First-principles data

With PBEsol, we obtain for CuK₄CsO₂Se (space group P4/mmm, tetragonal) (remark: doubtful) a hole effective mass (harmonic mean over directions) of 3.272 m0.
With r2SCAN+SOC, we obtain for Na2In2S3Se (space group C2) a hole effective mass (harmonic mean over directions) of 0.680 m0.
Calculations on GaAl₃P₂AsSb (space group Pmm2, orthorhombic) with SCAN (remark: doubtful) yield a hole effective mass (harmonic mean over directions) of 0.367 m0.
With r2SCAN, we obtain for Mn₂GeSe₄ (space group I-42m, tetragonal) (remark: doubtful: it relaxed to a cell whose proportions differ from the given one's by over 8%) a hole effective mass (harmonic mean over directions) of 1.908 m0, a GH of 13.40 GPa, an E_Hill of 35.17 GPa, a maximum spin magnetic moment on a single atom of 4.350 μB and a Poisson's ratio from the Hill-averaged bulk and shear moduli of 0.313.
Calculations on Ca3SnS4 (space group P4/mmm) with PBEsol (remark: doubtful: the gap is so narrow that the bands may be inverted) yield a hole effective mass (harmonic mean over directions) of 0.074 m0.
With PBEsol, we obtain for Mg2Si2P2SbAs (space group P1) a hole effective mass (harmonic mean over directions) of 0.258 m0, a GH of 26.05 GPa, an E_Hill of 68.66 GPa, a largest normal-mode wavenumber at the simulation cell's Brillouin-zone center of 465.9 cm^-1, a mixing energy relative to MgSiPAs and MgSiPSb in the Cc structure of 7.993 meV atom⁻¹ and a Poisson's ratio from the Hill-averaged bulk and shear moduli of 0.318.
Calculations on AlLiSiSe₄ (space group I-4, tetragonal) with AM05 (remark: doubtful) yield a hole effective mass (harmonic mean over directions) of 0.608 m0.
Calculations on AuNa₂Cl (space group Fm-3m, cubic) with PBEsol yield a hole effective mass (harmonic mean over directions) of 0.408 m0, a GH of 7.26 GPa, an E_Hill of 19.91 GPa, a C11 of 58.74 GPa and a C12 of 9.56 GPa.
Calculations on PbHf₂SiO₈ (space group Cmm2, orthorhombic) with r2SCAN yield a hole effective mass (harmonic mean over directions) of 2.124 m0.
Calculations on LaSrNO (space group R3m, rhombohedral) with mBJ yield a hole effective mass (harmonic mean over directions) of 1.808 m0.
Calculations on Cu₂SbPS₈ (space group C2, monoclinic) with AK13 yield a hole effective mass (harmonic mean over directions) of 2.597 m0.
Calculations on Zn₂Cd₃Se₂S₂Te (space group Imm2, orthorhombic) with optPBE-vdW yield a hole effective mass (harmonic mean over directions) of 0.558 m0 and a mixing energy relative to Cd₃Zn₂Se₄Te and Cd₃Zn₂S₄Te in the Imm2 structure of -0.945 meV atom⁻¹.
With rev-vdW-DF2, we obtain for Ga₂BNP₂ (space group Cm, monoclinic) a hole effective mass (harmonic mean over directions) of 0.282 m0.
Calculations on Pd₂RbCs₃Te₂Se₂ (space group P1, triclinic) with vdW-DF3-opt2 yield a hole effective mass (harmonic mean over directions) of 1.065 m0 and a mixing energy relative to Cs₃RbPd₂Te₄ and Cs₃RbPd₂Se₄ in the C2 structure of 14.06 meV atom⁻¹.
Calculations on HfH₂SeS (space group C2/m, monoclinic) with r2SCAN+D3(BJ)-ATM yield a hole effective mass (harmonic mean over directions) of 0.311 m0 and a mixing energy relative to HfH₂Se₂ and HfH₂S₂ in the C2/m structure of 0.988 meV atom⁻¹.
Calculations on Ga4Se3S (space group P63mc) with revTPSS yield a hole effective mass (harmonic mean over directions) of 0.342 m0.
Calculations on K₂CsBr₃ (space group P-3m1, trigonal) with PBEsol yield a hole effective mass (harmonic mean over directions) of 1.396 m0, a GH of 7.10 GPa, an E_Hill of 18.24 GPa, a C11 of 22.57 GPa and a C12 of 7.87 GPa.
Calculations on AuFrS (space group Cmcm, orthorhombic) with r2SCAN yield a hole effective mass (harmonic mean over directions) of 0.361 m0.
With PBEsol, we obtain for RbNaCdS2 (space group I-4m2) a hole effective mass (harmonic mean over directions) of 0.674 m0, a GH of 9.11 GPa, an E_Hill of 24.18 GPa, a C11 of 55.94 GPa and a C12 of 11.91 GPa.
Calculations on LuSi₂TaO₈ (space group I-4, tetragonal) with r2SCAN yield a hole effective mass (harmonic mean over directions) of 1.617 m0.
With optPBE-vdW, we obtain for ScNa₂BO₄ (space group I-4, tetragonal) a hole effective mass (harmonic mean over directions) of 4.981 m0.
Calculations on Al₃Hg₃Sb₃SO₂ (space group Cm, monoclinic) with r2SCAN (remark: doubtful) yield a hole effective mass (harmonic mean over directions) of 0.343 m0.
With r2SCAN+rVV10, we obtain for CdSn₂O₂Cl₂ (space group C2/m, monoclinic) a hole effective mass (harmonic mean over directions) of 1.167 m0.
Calculations on HfAuAl (space group F-43m) with MS2 (remark: doubtful) yield a hole effective mass (harmonic mean over directions) of 1.066 m0.
Calculations on CaKP (space group P-62m, hexagonal) with optB88-vdW yield a hole effective mass (harmonic mean over directions) of 0.801 m0.
Calculations on GaLiSe₂ (space group P-4m2, tetragonal) with PBEsol (remark: doubtful) yield a hole effective mass (harmonic mean over directions) of 0.435 m0.
Calculations on Zn4Hf3SnO12 (space group P-1) with PBEsol (remark: doubtful) yield a hole effective mass (harmonic mean over directions) of 0.978 m0.
Calculations on NbCsI₆ (space group R-3m, rhombohedral) with PBEsol yield a hole effective mass (harmonic mean over directions) of 1.296 m0, a C11 of 17.64 GPa, a C12 of 8.24 GPa, a C13 of 2.97 GPa and a C33 of 21.53 GPa.
Calculations on Na₆H₄IBr (space group C2/m, monoclinic) with PBEsol (remark: doubtful) yield a hole effective mass (harmonic mean over directions) of 0.635 m0.
Calculations on CaKBN₂ (space group I-4m2, tetragonal) with r2SCAN (remark: doubtful) yield a hole effective mass (harmonic mean over directions) of 3.661 m0.
With r2SCAN, we obtain for Sn₂GeSi₅ (space group P-42m, tetragonal) a hole effective mass (harmonic mean over directions) of 0.155 m0.
Calculations on SnCs₂P₂ (space group Ibam, orthorhombic) with LDA yield a hole effective mass (harmonic mean over directions) of 0.885 m0.